First-principles data

## P on In's site near the interface of Al2O3 on In-terminated InP(001), 0.9 Å into the InP from interface 1, the upper cation-terminated (001) face of InP against Al2O3, at a site bonded to 2 O + 2 P
HSE06 results
remark: one site in one model; a charge may be bound only by the small cell; this method missed its lab check
isotropic In-115 hyperfine coupling of the atom with the most spin (charge state +1): 6008.6 MHz